| Formula | Space group | Functional | L* | CIELAB a* (+ red, − green) | CIE 1976 b* coordinate | C*_ab |
|---|---|---|---|---|---|---|
| LaY2Si6 | P6/mmm | r2SCAN meta-GGA | 86 | 0.00 | 4 | 4 |
| Ho3Cu4Si4 | Immm | r2SCAN meta-GGA | 74 | 3 | -1 | 3 |
| ScAu3Al2 | P63/mmc | r2SCAN meta-GGA | 81 | -1 | 3 | 3 |
| LiPd2Pb | Fm-3m | r2SCAN meta-GGA | 74 | 11 | 10 | 15 |
| Sc3Au5 | P4/mmm | r2SCAN meta-GGA | 74 | -4 | 2 | 5 |
| Tb5Ge3B | P63/mcm | r2SCAN meta-GGA | 73 | -1 | 3 | 3 |
| BaMgPtAl | R3m | r2SCAN meta-GGA | 81 | -5 | 27 | 27 |
| Zn4InAs3 | R-3m | r2SCAN meta-GGA | 74 | 1 | -3 | 3 |
| TaCrB2 | Amm2 | r2SCAN meta-GGA | 75 | 0.00 | 4 | 4 |
| Ba3YTe4 | Cmmm | r²SCAN+rVV10 | 48 | 0.00 | -14 | 14 |
| Sc2IrGa2 | P4/mbm | r2SCAN meta-GGA | 74 | -1 | -1 | 2 |
| Ba4Pd3 | I-43d | r2SCAN meta-GGA | 68 | 10 | -8 | 13 |
| TaNbWMn | F-43m | r2SCAN meta-GGA | 81 | -2 | -3 | 4 |
| Ca3ZnAl4 | Pmmn | r2SCAN meta-GGA | 80 | -1 | 3 | 3 |
| Ti6GaGe | P-6m2 | r2SCAN meta-GGA | 79 | -1 | 4 | 4 |
| ScNbS4 | C2/m | r²SCAN+rVV10 | 69 | 0.00 | 7 | 7 |
| LaAu2 | P6/mmm | r2SCAN meta-GGA | 77 | 6 | 6 | 8 |
| CsUSe2 | R-3m | r²SCAN+rVV10 | 44 | 0.00 | -11 | 11 |
| Ca2Mg3Pt2In | Cm | r2SCAN meta-GGA | 80 | 6 | 8 | 10 |
| CeIr2B2 | Fddd | r2SCAN meta-GGA | 69 | 1 | -6 | 6 |
| Y4Au9Al13 | P-6m2 | r2SCAN meta-GGA | 76 | 3 | -2 | 3 |
| Sc6NiRu5 | Immm | r2SCAN meta-GGA | 70 | -4 | 3 | 5 |
| BaAg2Bi2O6 | C2/m | r2SCAN meta-GGA | 42 | 0.00 | 1 | 1 |
| Ba2Pt6InGe | C2/m | r2SCAN meta-GGA | 77 | 2 | -2 | 2 |
| La6As2Te3S | C2/m | r²SCAN+rVV10 | 54 | -7 | -7 | 10 |
| SrRu2Sn2B | P4/mmm | r2SCAN meta-GGA | 70 | 2 | -3 | 3 |
| HgSn3SbP | P21/m | r²SCAN+rVV10 | 85 | -1 | 0.00 | 1 |
| Fe3Ge | I4/mmm | r2SCAN meta-GGA | 76 | 4 | 1 | 4 |
| Ca5AgGa2 | I4/mcm | r2SCAN meta-GGA | 86 | -3 | 2 | 4 |
| MgBi2 | C2/m | r²SCAN+rVV10 | 82 | 0.00 | 2 | 2 |
| Ba8Ag2Au3 | Cmmm | r2SCAN meta-GGA | 69 | 8 | 25 | 26 |
| Sc4C2ON | I-4m2 | r2SCAN meta-GGA | 63 | -2 | 4 | 5 |